PBEsol predicts that the band of the bend of GeH bonded to three Si (2 modes per cell) at the reacting site after the step O-H* + SiMe3(NMe2) → O-SiMe3* + HNMe2 on Si0.5Ge0.5(100) surface with OH on the dimer Si and H on the dimer Ge, in a zigzag pattern along each row (cell area 1.2 nm²) (remark: not checked against measurements; one random arrangement of the alloy; the product may have lower forms) has a per-cell infrared absorption intensity for light polarized normal to the surface of 0.8 km/mol. r2SCAN gives Sb_Y in C-type O3Y2 (Y site surrounded by 6 O atoms averaging 2.28 Å away, m_tot(q = +2) = 0 μB, m_tot(q = +1) = 1 μB) (remark: one charge is never the lowest (negative U); such barriers missed their lab check, and real ones can be far lower) a Marcus barrier height for electron trapping at the defect with charge +2 of 0.04 eV. HSE06 on r²SCAN geometries gives an H atom (neighbours Ga at 1.63 Å (which has 4 O), Ga at 1.95 Å (5 O); nearest O at 2.44 and 2.44 Å) at interstitial H (charge -1; as H on metal; nearest metals Ga at 1.6 Å, Ga at 2.0 Å, Ga at 2.9 Å, Ga at 3.0 Å and In at 3.1 Å) in amorphous indium gallium oxide with an atomic In:Ga ratio of 1:2 (remark: such values missed their lab check, which had only other elements; a learned potential made the glass; usually not the lowest form at this charge) a ²H quadrupolar coupling constant (C_Q) of 0.070 MHz and an asymmetry parameter η of the electric field gradient tensor of 0.18. LAK on r²SCAN geometries gives an O atom (bonded to 4 Zn; 2.49 Å from the defect) at an O vacancy (charge +2; the missing O was bonded to 1 In and 3 Zn; nearest metals Zn at 2.2 Å, In at 2.3 Å, Zn at 2.3 Å, Zn at 2.5 Å and Zn at 3.3 Å) in amorphous indium zinc oxide with an atomic In:Zn ratio of 1:5 (remark: such values missed their lab check; a learned potential made the glass) an oxygen-17 quadrupolar coupling C_Q of 1.38 MHz.